* beta-Ga2O3 [C2/m], S on O's site next to a vacancy of O, on the O site with 3 Ga neighbours at a mean 1.91 Å and the O site with 3 Ga neighbours at a mean 1.87 Å, net spin 1 μB at charge +1 and 0 μB at charge 0, in a metastable form at charge +1: hybrid DFT (HSE06) (remark: one charge is never the lowest (negative U); such barriers missed their lab check, and real ones can be far lower) ΔEb for e⁻ capture (Marcus), initial charge state +1 0.25 eV
* rearranged form of α-cristobalite SiO2(101) with NH2, recoil ejection of Si(NH2) from the surface, 25.7 eV of recoil energy imparted along the outward normal to the entire Si(NH2) moiety, attached via 3 Si–O bonds with its Si lying 2.35 Å beneath the topmost atom, 1.63 nm² simulation cell, 0 K, single run: r²SCAN molecular dynamics attractive force drawing Si(NH2) back to the surface after 5.1 fs 9.87 eV/Å, attractive force drawing Si(NH2) back to the surface after 10.35 fs 12.17 eV/Å, attractive force drawing Si(NH2) back to the surface after 16.9 fs 8.51 eV/Å, attractive force drawing Si(NH2) back to the surface after 24.75 fs 4.40 eV/Å, attractive force drawing Si(NH2) back to the surface after 33.48 fs 2.91 eV/Å, attractive force drawing Si(NH2) back to the surface after 43.61 fs 2.31 eV/Å
* monoclinic HfO2 [P21/c], Y on Hf's site next to interstitial H, net spin 0 μB at charge 0 and 1 μB at charge -1: hybrid DFT (HSE06) (remark: one charge is never the lowest (negative U); from an extrapolated curve; such values missed their lab check) structural relaxation energy of the q = -1 state from the atomic positions of the q = 0 state 0.78 eV, Huang–Rhys factor for lattice relaxation after the charge-state change 0 → -1, evaluated in charge state -1 20
* P-4m2 phase of GaAlAs2 in which cadmium substitutes for 12.5% of the aluminum atoms (1.4×10²¹ dopants per cm³), chemically ordered alloy, periodic neutral impurities, r2SCAN lattice of the undoped host, spin-orbit coupling neglected: TASK on r²SCAN geometries (remark: not checked against measurements; the mass is rough, as the band is strongly mixed) folding-corrected band slope dE/dk at the Fermi surface relative to the undoped band's 0.95
* Ge, (Li_{i}–In_{Ge}) defect complex, experimental lattice constants, q = 0, C_3v point group: DFT (r2SCAN) average distance between the defect Li and its 3 neighbouring Ge atoms in a supercell of 64 lattice sites sampled at a single k-point 2.567 angstrom, net spin magnetic moment 0 Bohr magnetons
* gaseous Mo(EtCp)2H, name: bis(ethylcyclopentadienyl)hydridomolybdenum: G0W0@ωB97X-D3(BJ)//ωB97X-D3(BJ) (remark: not checked against measurements) EB of occupied level 7 (numbered from the HOMO, degenerate levels grouped) 9.6 eV, EB of occupied level 8 (numbered from the HOMO, degenerate levels grouped) 12.0 eV, EB of occupied level 9 (numbered from the HOMO, degenerate levels grouped) 12.2 eV, EB of occupied level 10 (numbered from the HOMO, degenerate levels grouped) 12.6 eV, EB of occupied level 11 (numbered from the HOMO, degenerate levels grouped) 13.0 eV, EB of occupied level 12 (numbered from the HOMO, degenerate levels grouped) 13.6 eV
* reaction Ir(hfac)(CO)2(g) + 3/2 HCHO(g) → Ir(s) + 2 CF3CHO(g) + 1/2 C2H4(g) + 7/2 CO(g), hfac: hexafluoroacetylacetonate: ωB97M(2) with measured sublimation enthalpies (remark: the same calculation in ωB97M-V missed its lab check) ΔH_rxn(298 K) 2.05 eV
* Si(111)-H surface, reaction Ga(CH3)3(g) + H* → Ga(CH3)2* + CH4(g) (exchange with a surface group; the two bonds swap partners) at a surface Si atom, 1.15 nm² supercell: transition-state theory on ωB97M-V//r²SCAN+rVV10 (remark: not checked against measurements) lg(k/s⁻¹), adsorbed state → TS, at 800 °C 4.9, lg(k/s⁻¹), adsorbed state → TS, at 1000 °C 6.0